First-principles data

Q: What does rVV10 give for ordered Al0.5Ga0.5 (P4/mmm) (external pressure of 6 GPa) (remark: without LO-TO splitting)?
A: The highest phonon wavenumber at q = 0 (without LO–TO splitting) is 266 cm⁻¹.

Task: estimate the SevenNet-l3i5 (machine-learned potential) result for HfSe2 (hafnium diselenide) (I41/amd) (remark: without LO-TO splitting).
Answer: highest phonon wavenumber at q = 0 (without LO–TO splitting) 188 cm⁻¹

Task: estimate the GGA-PBE result for ordered Hf0.5Ti0.5N (P4/mmm) (uniaxially strained by -0.8% along [110]) (remark: without LO-TO splitting).
Answer: highest phonon wavenumber at q = 0 (without LO–TO splitting) 569 cm⁻¹

Q: What does GGA-PBEsol give for NaCdSb (P4/nmm) (remark: without LO-TO splitting)?
A: The highest phonon wavenumber at q = 0 (without LO–TO splitting) is 161 cm⁻¹.